Computed values

| crystal | space group | system | functional | harmonic vibrational frequency (64-site supercell, single k-point) [1/cm] |
|---|---|---|---|---|
| zinc-blende GaAs | F4̄3m | vacancy-Si pair (VGa–SiGa), charge -2, Cs symmetry, local vibrational mode: the highest of 3 | RPBE at r2SCAN's lattice | 395 |